Computed values

chalcopyrite AlGaP2 was studied in mBEEF, where its energy per atom referenced to the P-4m2 structure equals -3.73 meV atom⁻¹. AlInSb2 (R3m) was studied in PET-OMat-S (machine-learned potential), where its energy per atom referenced to the P-4m2 structure equals 6.70 meV atom⁻¹. Within r²SCANh, CdMgS2 (P3m1) (remark: doubtful: it includes the strain energy of another functional's geometry) is found to have an energy per atom referenced to the P-4m2 structure of -0.13 meV atom⁻¹. Within r2SCAN, CuPt-type GaInP2 is found to have an energy per atom referenced to the P-4m2 structure of 12.69 meV atom⁻¹. GaAlN2 (P3m1) was studied in PBEsol, where its energy per atom referenced to the P-4m2 structure equals -7.79 meV atom⁻¹. MgHgS2 (P3m1) was studied in RPA@r²SCAN, where its energy per atom referenced to the P-4m2 structure equals -1.14 meV atom⁻¹. chalcopyrite silver aluminum diselenide was studied in PBEsol, where its energy per atom referenced to the P-4m2 structure equals -33.38 meV atom⁻¹. aluminium monoxycarbide (I-42d) was studied in HSE06 (remark: doubtful: it includes the strain energy of another functional's geometry), where its energy per atom referenced to the P-4m2 structure equals 2.09 meV atom⁻¹. Within HSE06, CdMgSe2 (Pmc21) (remark: doubtful: it includes the strain energy of another functional's geometry) is found to have an energy per atom referenced to the P-4m2 structure of -2.57 meV atom⁻¹. CuPt-ordered AlGaAs2 was studied in mBEEF, where its energy per atom referenced to the P-4m2 structure equals 0.46 meV atom⁻¹.